Calculated properties

Formula; System; Functional; Remark; Quadrupole coupling C_Q of ⁷¹Ga [MHz]
InGaZnO₄ quenched into the amorphous state at 3 K ps⁻¹; Ga atom (bonded to 4 O at 1.79 to 1.91 Å), defect-free, quenched sample 2; r2SCAN with semicore states; "such values missed their lab check; a learned potential made the glass; the sign means little, as η is near 1"; 13.5